Within N12, YPtZnAl2 in I4mm is found to have a volume per atom of 18.1 Å3/atom.

Within PET-OMAD-S (machine-learned potential), Zr2Ti2SnSb in I4mm is found to have a volume per atom of 20.1 Å3/atom.

Within r2SCAN-L, LiSr2NTe in P4/mmm is found to have a volume per atom of 23.6 Å3/atom.

Fe6Pt4NiPd in I4/mmm was studied in EAM (force field), where its volume per atom equals 12.7 Å3/atom.